Simulation summary

## IrRuAcGe2 (I-4m2, No. 119)
DFT-r2SCAN results
Ge-site Vzz: 6.91 ×10²¹ V/m²
asymmetry parameter η of the Ge EFG tensor: 0.35
unsigned quadrupole coupling constant (QCC) of Ge: 32.7 MHz
highest-frequency Ge NQR line: 5.40 MHz

## VZrO4 (Cmmm, No. 65)
r2SCAN+U results
Zr-site Vzz: 5.03 ×10²¹ V/m²
asymmetry parameter η of the Zr EFG tensor: 0.35
unsigned quadrupole coupling constant (QCC) of Zr: 21.4 MHz
highest-frequency Zr NQR line: 6.27 MHz
V-site Vzz: 5.75 ×10²¹ V/m²
asymmetry parameter η of the V EFG tensor: 0.46

## Ir2MgCa2 (Immm, No. 71)
DFT-r2SCAN results
Ca-site Vzz: -3.11 ×10²¹ V/m²
asymmetry parameter η of the Ca EFG tensor: 0.79
unsigned quadrupole coupling constant (QCC) of Ca: 3.07 MHz
highest-frequency Ca NQR line: 0.614 MHz
Mg-site Vzz: 3.28 ×10²¹ V/m²
asymmetry parameter η of the Mg EFG tensor: 0.85

## MgAgRbSe2 (Cmme, No. 67)
r2SCAN+rVV10 results
Rb-site Vzz: -0.124 ×10²¹ V/m²
asymmetry parameter η of the Rb EFG tensor: 0.37
unsigned quadrupole coupling constant (QCC) of Rb: 0.400 MHz
highest-frequency Rb NQR line: 0.204 MHz
Ag-site Vzz: -21.0 ×10²¹ V/m²
asymmetry parameter η of the Ag EFG tensor: 0.36

## CoRaO3 (P63/mmc, No. 194)
r2SCAN+U results
O-site Vzz: -12.8 ×10²¹ V/m²
asymmetry parameter η of the O EFG tensor: 0.21
unsigned quadrupole coupling constant (QCC) of O: 7.91 MHz
highest-frequency O NQR line: 2.35 MHz

## C9H7NS2 (P21/c, No. 14)
r2SCAN+rVV10 results
N-site Vzz: -4.88 ×10²¹ V/m²
asymmetry parameter η of the N EFG tensor: 0.54
unsigned quadrupole coupling constant (QCC) of N: 2.41 MHz
highest-frequency N NQR line: 2.14 MHz

## GaMg6O8 (Fm-3m, No. 225)
DFT-r2SCAN results
Mg-site Vzz: 0.45 ×10²¹ V/m²
asymmetry parameter η of the Mg EFG tensor: 0.22
unsigned quadrupole coupling constant (QCC) of Mg: 2.14 MHz
highest-frequency Mg NQR line: 0.637 MHz
Ga-site Vzz: 0.00 ×10²¹ V/m²

## SnGa5La12 (Immm, No. 71)
DFT-r2SCAN results
Sn-site Vzz: 9.25 ×10²¹ V/m²
asymmetry parameter η of the Sn EFG tensor: 0.19

## Sn4MgY4 (Pnma, No. 62)
DFT-r2SCAN results
Mg-site Vzz: -0.96 ×10²¹ V/m²
asymmetry parameter η of the Mg EFG tensor: 0.68
unsigned quadrupole coupling constant (QCC) of Mg: 4.61 MHz
highest-frequency Mg NQR line: 1.29 MHz

## AgAsSeO6 (P312, No. 149)
DFT-r2SCAN results
Ag-site Vzz: -5.34 ×10²¹ V/m²
asymmetry parameter η of the Ag EFG tensor: 0.00
As-site Vzz: 1.83 ×10²¹ V/m²
asymmetry parameter η of the As EFG tensor: 0.00
unsigned quadrupole coupling constant (QCC) of As: 13.7 MHz
highest-frequency As NQR line: 6.87 MHz

## ZnCm2TiO6 (P21/c, No. 14)
DFT-r2SCAN results
Zn-site Vzz: 0.98 ×10²¹ V/m²
asymmetry parameter η of the Zn EFG tensor: 0.96
unsigned quadrupole coupling constant (QCC) of Zn: 2.89 MHz
highest-frequency Zn NQR line: 0.771 MHz
Ti-site Vzz: 1.10 ×10²¹ V/m²
asymmetry parameter η of the Ti EFG tensor: 0.89

## C4H8CuN4O8 (C2/c)
r2SCAN+rVV10 results
Cu-site Vzz: -15.3 ×10²¹ V/m²
asymmetry parameter η of the Cu EFG tensor: 0.23
unsigned quadrupole coupling constant (QCC) of Cu: 81.3 MHz
highest-frequency Cu NQR line: 41.0 MHz

## SnAl2Au8 (C2/m, No. 12)
DFT-r2SCAN results
Al-site Vzz: -0.84 ×10²¹ V/m²
asymmetry parameter η of the Al EFG tensor: 0.14
unsigned quadrupole coupling constant (QCC) of Al: 2.97 MHz
highest-frequency Al NQR line: 0.889 MHz
Sn-site Vzz: -8.13 ×10²¹ V/m²
asymmetry parameter η of the Sn EFG tensor: 0.69

## CeLa2Cs2Se6 (C2/m, No. 12)
r2SCAN+rVV10 results
Cs-site Vzz: -9.43 ×10²¹ V/m²
asymmetry parameter η of the Cs EFG tensor: 0.12
unsigned quadrupole coupling constant (QCC) of Cs: 0.783 MHz
highest-frequency Cs NQR line: 0.167 MHz
La-site Vzz: 5.74 ×10²¹ V/m²
asymmetry parameter η of the La EFG tensor: 0.02

## ZnLi4Cl6 (Cc, No. 9)
DFT-r2SCAN results
Zn-site Vzz: -2.42 ×10²¹ V/m²
asymmetry parameter η of the Zn EFG tensor: 0.88
unsigned quadrupole coupling constant (QCC) of Zn: 7.13 MHz
highest-frequency Zn NQR line: 1.92 MHz

## Zn5Pd2Ir (I4/mmm, No. 139)
DFT-r2SCAN results
Pd-site Vzz: 7.97 ×10²¹ V/m²
asymmetry parameter η of the Pd EFG tensor: 0.00
unsigned quadrupole coupling constant (QCC) of Pd: 127 MHz
highest-frequency Pd NQR line: 38.2 MHz

## Er2ZnS2O14Te2 (P-1, No. 2)
DFT-r2SCAN results
S-site Vzz: 1.63 ×10²¹ V/m²
asymmetry parameter η of the S EFG tensor: 0.71
unsigned quadrupole coupling constant (QCC) of S: 2.73 MHz
highest-frequency S NQR line: 1.48 MHz

## AlZr3Hf3Sb2 (P-62m, No. 189)
DFT-r2SCAN results
Hf-site Vzz: -18.7 ×10²¹ V/m²
asymmetry parameter η of the Hf EFG tensor: 0.56
unsigned quadrupole coupling constant (QCC) of Hf: 1526 MHz
highest-frequency Hf NQR line: 316 MHz
Zr-site Vzz: -1.91 ×10²¹ V/m²
asymmetry parameter η of the Zr EFG tensor: 0.12

## RhTiHf (P4/nmm, No. 129)
DFT-r2SCAN results
Hf-site Vzz: 5.24 ×10²¹ V/m²
asymmetry parameter η of the Hf EFG tensor: 0.00
unsigned quadrupole coupling constant (QCC) of Hf: 427 MHz
highest-frequency Hf NQR line: 91.5 MHz
Ti-site Vzz: 0.83 ×10²¹ V/m²
asymmetry parameter η of the Ti EFG tensor: 0.00

## GaFeCa2O5 (Pnma, No. 62)
r2SCAN+U results
Ga-site Vzz: -7.29 ×10²¹ V/m²
asymmetry parameter η of the Ga EFG tensor: 0.34
unsigned quadrupole coupling constant (QCC) of Ga: 30.2 MHz
highest-frequency Ga NQR line: 15.4 MHz

## Na4GaBr5 (C2/m)
r2SCAN+rVV10 results
Ga-site Vzz: 0.42 ×10²¹ V/m²
asymmetry parameter η of the Ga EFG tensor: 0.60
unsigned quadrupole coupling constant (QCC) of Ga: 1.76 MHz
highest-frequency Ga NQR line: 0.930 MHz

## NpSe2BrCl (P-1, No. 2)
r2SCAN+rVV10 results
Br-site Vzz: -11.1 ×10²¹ V/m²
asymmetry parameter η of the Br EFG tensor: 0.41
unsigned quadrupole coupling constant (QCC) of Br: 82.9 MHz
highest-frequency Br NQR line: 42.6 MHz
Cl-site Vzz: -3.86 ×10²¹ V/m²
asymmetry parameter η of the Cl EFG tensor: 0.97

## PtPdLa2O6 (C2/m, No. 12)
DFT-r2SCAN results
La-site Vzz: -16.1 ×10²¹ V/m²
asymmetry parameter η of the La EFG tensor: 0.87
unsigned quadrupole coupling constant (QCC) of La: 80.2 MHz
highest-frequency La NQR line: 15.8 MHz

## NpFeBr6 (P-31m, No. 162)
r2SCAN+U+rVV10 results
Fe-site Vzz: -18.7 ×10²¹ V/m²
asymmetry parameter η of the Fe EFG tensor: 0.00
Br-site Vzz: -15.4 ×10²¹ V/m²
asymmetry parameter η of the Br EFG tensor: 0.61
unsigned quadrupole coupling constant (QCC) of Br: 115 MHz
highest-frequency Br NQR line: 61.0 MHz